monoclinic HfO2 in P21/c, lanthanum–zirconium defect pair (La_Hf–Zr_Hf), charge +1, spin 1, about C1 symmetry, nucleus: Hf with 7 O at 2.00 to 2.30 Å, 3.98 Å from the atom with the most spin
functional: HSE06
remark: the isotropic part lacks core polarization
isotropic ¹⁷⁷Hf hyperfine coupling a: -11.8 MHz
axial ¹⁷⁷Hf hyperfine coupling b (A∥ = a + 2b): 0.59 MHz